compound, space group, case, theory, substitution energy [eV]
ScHf4Zn5, "P4/mmm, No. 123", "W_{Sc} defect, site fraction 1/4", DFT (PBEsol), 2.0